{"compound": "Mg2Ga2S2Se3", "space_group": "#164", "system": "ultrathin sheet, 1-layer slab", "method": "HSE06+D3", "E_vac − E_CBM [eV]": 3.50}
{"compound": "LaYCu2O4", "space_group": "P-3m1", "system": "(11-20) surface, 3.7 Å film", "method": "HSE", "E_vac − E_CBM [eV]": 1.54}
{"compound": "MgCdTe2", "space_group": "#31", "system": "(110) facet, 11.9 Å slab", "method": "vdW-DF-cx", "E_vac − E_CBM [eV]": 3.87}
{"compound": "CsInVCl6", "space_group": "P312", "system": "(11-20) surface, 13.0 Å film", "method": "r²SCAN", "remark": "not the ground state", "E_vac − E_CBM [eV]": 3.66}
{"compound": "V2CdBr6", "system": "ultrathin sheet", "method": "HISS", "E_vac − E_CBM [eV]": 2.93}
{"compound": "scheelite-type calcium molybdate", "system": "(001) facet, 11.3 Å slab", "method": "revTPSS", "E_vac − E_CBM [eV]": 3.90}
{"compound": "half-Heusler GdPdBi", "system": "(110) facet, 4.7 Å slab", "method": "r²SCAN", "E_vac − E_CBM [eV]": 3.26}
{"compound": "TlGeF2Br", "space_group": "#11", "system": "ultrathin sheet, 1-layer slab", "method": "TM", "remark": "doubtful: the cell may not be fully relaxed", "E_vac − E_CBM [eV]": 2.82}
{"compound": "Pb4SSeTe2", "space_group": "#12", "system": "(010) facet, 11.0 Å slab", "method": "GGA-PBEsol", "E_vac − E_CBM [eV]": 4.33}
{"compound": "SrCaMgAsSb", "space_group": "#36", "system": "(100) facet, 9.0 Å slab", "method": "HLE16", "E_vac − E_CBM [eV]": 2.94}
{"compound": "PdZnF6", "space_group": "R-3", "system": "(11-20) surface, 10.0 Å film", "method": "HSE", "E_vac − E_CBM [eV]": 7.29}
{"compound": "Mg2Cd3S4Te", "space_group": "R3m", "system": "(11-20) surface, 8.3 Å film", "method": "GGA-PBEsol", "E_vac − E_CBM [eV]": 4.09}
{"compound": "LaCrOSe2", "space_group": "#12", "system": "(010) facet, 7.7 Å slab", "method": "r²SCAN+rVV10", "E_vac − E_CBM [eV]": 3.58}
{"compound": "CsErS2", "space_group": "#166", "system": "(11-20) facet, 4.0 Å slab", "method": "r²SCAN", "E_vac − E_CBM [eV]": 3.41}
{"compound": "RbH2OF", "space_group": "#62", "system": "(010) facet, 6.2 Å slab", "method": "r²SCAN", "E_vac − E_CBM [eV]": 0.84}
{"compound": "RhSnTe", "space_group": "#14", "system": "(110) facet, 8.8 Å slab", "method": "GGA-PBEsol", "E_vac − E_CBM [eV]": 4.60}